First-principles data

r2SCAN+rVV10 gives CuPSe$_3$ in C2/m, #12 an exfoliation energy normalised by in-plane area of 16.7 meV/Å², an energy of exfoliation of 56 meV per atom, an E$_{exf}$ (lower-energy stacking) of 16.9 meV/Å² and an ionisation energy of the monolayer of 5.68 eV.
r2SCAN+rVV10 gives SnSeS in C2/m, #12 an exfoliation energy normalised by in-plane area of 15.4 meV/Å², an energy of exfoliation of 62 meV per atom and an E$_{exf}$ (lower-energy stacking) of 16.3 meV/Å².
r2SCAN+rVV10 predicts that TeSe$_2$ in R-3m, #166 has an exfoliation energy normalised by in-plane area of 20.0 meV/Å², an energy of exfoliation of 89 meV per atom and an ionisation energy of the monolayer of 5.73 eV.
r2SCAN+rVV10 predicts that PtPBr2 in Cm has an exfoliation energy normalised by in-plane area of 21.0 meV/Å², an energy of exfoliation of 62 meV per atom, a monolayer density of states at the Fermi level of 0.28 per eV per atom, a vacuum potential jump across the isolated layer of 1.00 eV and a layer thickness between outermost atomic planes of 5.01 Å.
r2SCAN+rVV10 gives ZnSn2F6 in C2/m an exfoliation energy normalised by in-plane area of 23.2 meV/Å², an energy of exfoliation of 74 meV per atom and an exfoliation energy of the unrelaxed monolayer of 32.9 meV/Å².
r2SCAN+rVV10 gives Ce2AgBr8 in C2/m an exfoliation energy normalised by in-plane area of 13.5 meV/Å², an energy of exfoliation of 65 meV per atom, a work function of the layer of 6.30 eV and a net moment μ$_{net}$ of the free-standing layer of 1 μB per formula unit.
r2SCAN+rVV10 gives Na$_2$Ru(OH)$_6$ in P-3, #147 an exfoliation energy normalised by in-plane area of 30.7 meV/Å², an energy of exfoliation of 60 meV per atom, an exfoliation energy of the unrelaxed monolayer of 38.0 meV/Å² and an E$_{exf}$ (lower-energy stacking) of 33.7 meV/Å².
r2SCAN+rVV10 gives Na$_2$Pt(OH)$_6$ in P-3, #147 an exfoliation energy normalised by in-plane area of 35.1 meV/Å², an energy of exfoliation of 67 meV per atom, an ionisation energy of the monolayer of 5.19 eV and an electron affinity of the monolayer of 1.58 eV.
r2SCAN+rVV10 gives V$_3$O$_6$(AsO$_4$) in P-4m2, #115 an exfoliation energy normalised by in-plane area of 22.3 meV/Å², an energy of exfoliation of 66 meV per atom, an ionisation energy of the monolayer of 8.15 eV, an electron affinity of the monolayer of 6.05 eV and a layer thickness between outermost atomic planes of 2.06 Å.
r2SCAN+U+rVV10 predicts that the nickel vanadium fluoride NiV$_2$F$_{12}$ in P-1, #2 has an exfoliation energy normalised by in-plane area of 16.0 meV/Å², an energy of exfoliation of 24 meV per atom, an ionisation energy of the monolayer of 9.37 eV and an electron affinity of the monolayer of 6.92 eV.
r2SCAN+rVV10 predicts that C13H10Ag3As2NO5 in P-1 has an exfoliation energy normalised by in-plane area of 16.4 meV/Å², an energy of exfoliation of 15 meV per atom, an ionisation energy of the monolayer of 4.25 eV, an electron affinity of the monolayer of 1.83 eV and a layer thickness between outermost atomic planes of 16.25 Å.
r2SCAN+rVV10 gives the lanthanum scandium carbide LaScC in Pmmn, #59 an exfoliation energy normalised by in-plane area of 64.5 meV/Å², an energy of exfoliation of 176 meV per atom, a monolayer density of states at the Fermi level of 0.66 per eV per atom, a work function of the layer of 2.59 eV and a net moment μ$_{net}$ of the free-standing layer of 1.26 μB per formula unit.
r2SCAN+rVV10 gives the silver telluride Ag$_2$Te in P42$_1$2, #90 an exfoliation energy normalised by in-plane area of 26.3 meV/Å², an energy of exfoliation of 140 meV per atom, an ionisation energy of the monolayer of 5.54 eV and an electron affinity of the monolayer of 4.53 eV.
r2SCAN+rVV10 gives V2MoTe6 in C2/m an exfoliation energy normalised by in-plane area of 24.0 meV/Å², an energy of exfoliation of 94 meV per atom, a monolayer density of states at the Fermi level of 0.44 per eV per atom, a work function of the layer of 5.00 eV and a layer thickness between outermost atomic planes of 3.67 Å.
r2SCAN+rVV10 predicts that the zirconium tin fluoride ZrSn$_2$F$_8$ in C2/m, #12 has an exfoliation energy normalised by in-plane area of 12.5 meV/Å², an energy of exfoliation of 40 meV per atom and an ionisation energy of the monolayer of 6.70 eV.
r2SCAN+rVV10 gives C$_7$H$_{12}$AgNO$_3$S in C2, #5 an exfoliation energy normalised by in-plane area of 8.9 meV/Å², an energy of exfoliation of 7 meV per atom, an exfoliation energy of the unrelaxed monolayer of 10.8 meV/Å², an ionisation energy of the monolayer of 4.67 eV and an electron affinity of the monolayer of 1.05 eV.
r2SCAN+rVV10 predicts that TeSe$_4$ in Cc, #9 has an exfoliation energy normalised by in-plane area of 13.0 meV/Å², an energy of exfoliation of 64 meV per atom and an E$_{exf}$ (lower-energy stacking) of 16.0 meV/Å².
r2SCAN+rVV10 gives Nb2NiSe2S4 in C2/m an exfoliation energy normalised by in-plane area of 22.3 meV/Å², an energy of exfoliation of 74 meV per atom, a monolayer density of states at the Fermi level of 0.16 per eV per atom, a work function of the layer of 5.52 eV and a layer thickness between outermost atomic planes of 3.42 Å.
r2SCAN+rVV10 predicts that Ta$_3$TeI$_3$Br$_4$ in P3m1, #156 has an exfoliation energy normalised by in-plane area of 15.3 meV/Å², an energy of exfoliation of 66 meV per atom and an E$_{exf}$ (lower-energy stacking) of 15.6 meV/Å².
r2SCAN+U+rVV10 predicts that MnICl in P2$_1$/c, #14 has an exfoliation energy normalised by in-plane area of 10.9 meV/Å², an energy of exfoliation of 48 meV per atom and an ionisation energy of the monolayer of 6.49 eV.
r2SCAN+rVV10 predicts that MgAs2Te4 in R-3m has an exfoliation energy normalised by in-plane area of 20.3 meV/Å², an energy of exfoliation of 42 meV per atom and an ionisation energy of the monolayer of 5.08 eV.
r2SCAN+rVV10 gives SnP$_2$Se$_6$ in R3, #146 an exfoliation energy normalised by in-plane area of 16.8 meV/Å², an energy of exfoliation of 65 meV per atom and an ionisation energy of the monolayer of 5.95 eV.
r2SCAN+rVV10 predicts that Ta$_2$NbSe$_2$S$_4$ in Cm, #8 has an exfoliation energy normalised by in-plane area of 21.5 meV/Å², an energy of exfoliation of 71 meV per atom and an E$_{exf}$ (lower-energy stacking) of 22.1 meV/Å².
r2SCAN+rVV10 predicts that the cobalt tantalum telluride Co$_2$TaTe$_6$ in C2/m, #12 has an exfoliation energy normalised by in-plane area of 21.6 meV/Å², an energy of exfoliation of 81 meV per atom, a monolayer density of states at the Fermi level of 0.12 per eV per atom, a work function of the layer of 4.67 eV and a layer thickness between outermost atomic planes of 3.57 Å.